At the r2SCAN+rVV10 level, tetragonal K$_{7}$O$_{2}$BrCl$_{2}$ (space group I4/mmm, #139) shows a mean atomic volume of 28.0 Å³/atom.